| Compound | Case | Functional | Remark | Core-level Ti 2p3/2 binding energy (from the Fermi level, calibrated to one measured line) [eV] |
|---|---|---|---|---|
| bare TiN(100) | surface Ti atom (bonded to 5 N, and to C of the adsorbate; level with the adsorbate-free surface's top heavy atom) beside intact adsorbed CO, coverage 0.86 per nm² | r²SCAN ΔSCF on r²SCAN+rVV10 geometries | its lab check passed, but had no case like this; its calibration, in a metal, may not carry over | 454.58 |
| bare C54-TiSi2(001) | surface Ti atom (bonded to H and 8 Si, and to Si of the adsorbate; 0.1 Å above the adsorbate-free surface's top heavy atom; one of 3 alike) beside intact adsorbed Si2H6, coverage 0.64 per nm² | r²SCAN ΔSCF on r²SCAN+rVV10 geometries | its lab check passed, but had no case like this; the thin slab distorts; the surface is metastable, as it has a lower form; partly dissociated, with a bond stretched by over 18%; its calibration, in a metal, may not carry over; at best metastable, as a reacted form is lower | 453.90 |